Calculated properties

| crystal | space group | system | functional | remark | result |
|---|---|---|---|---|---|
| CuZn3Ga | Cmcm, #63 | - | DFT (r2SCAN) | - | formation energy -0.02 eV per atom |
| RuCuAl3 | I4mm | - | DFT-PBEsol | without LO-TO splitting | highest zone-center phonon frequency 428 cm⁻¹ |
| Ti5C4N | R-3m | P substituting for N, 1 in 4 | DFT-PBEsol | - | substitution energy 3.38 eV |
| NbS2 | R-3m, #166 | freestanding sheet, 4 layers | r²SCAN+rVV10 | - | density of states within about 0.2 eV of the Fermi level 0.606 states/eV per atom |